LaScOS2 (space group P4/nmm) / DFT (LDA) (remark: doubtful: it includes the strain energy of another functional's geometry) / E$_{f}$: -2.7 eV atom⁻¹